Simulation summary

According to r²SCAN, a (001) slab of monoclinic BeIn₄Se₇ (C2) has a surface energy of 0.47 J/m².
At the r²SCAN level, the (116) surface of Ga4SnSb3 (I-42m) shows a surface energy of 0.67 J/m².
According to r²SCAN, the (010) surface of Ba2YbSc2S6 (C2/c) has a surface energy of 0.37 J/m².
According to GGA-PBEsol, a (102) slab of tetragonal ThNiCuSi₂ (I-4m2) (spin-restricted) has a surface energy of 1.83 J/m².
At the r²SCAN level, a (331) slab of spinel ZnCo₂S₄ (spin-restricted) shows a surface energy of 1.19 J/m².
At the r²SCAN level, the (100) surface of Zr8Re (C2/m) shows a surface energy of 1.66 J/m².
According to r²SCAN, a (411) slab of cubic Li₄Be₃B₃ (Im-3m) (remark: perhaps lowered by a distortion) has a surface energy of 0.62 J/m².
At the r²SCAN level, a (001) slab of orthorhombic Fe₂CoRh (Pmma) shows a surface energy of 2.12 J/m².
According to r2SCAN+rVV10, a (0001) slab of rhombohedral BiAsTe₂S (R3m) has a surface energy of 0.17 J/m².
At the r²SCAN level, a (301) slab of cubic Sb₁₂SiO₂₀ (I23) shows a surface energy of 0.35 J/m².
According to r²SCAN, a (11-21) slab of hexagonal ScGaS₃ (P6₁) has a surface energy of 0.57 J/m².
At the r²SCAN level, a (111) slab of cubic Cs₂LiBiO₃ (P2₁3) shows a surface energy of 0.31 J/m².